Calculated properties

Si dangling bond (backed by two N and one O) near the interface of SiO2 on Si3N4, 0.7 Å into the amorphous Si3N4 from interface 2, total charge +1, reaction: Si-H → bare Si + H on a nearby anion / HISS (remark: one path at one site in one model; not checked against measurements) / energy of the transition state relative to the neutral passivated site alone and a hole at the valence edge of amorphous Si3N4: 1.46 eV / energy of the final state relative to the neutral passivated site alone and a hole at the valence edge of amorphous Si3N4: -1.13 eV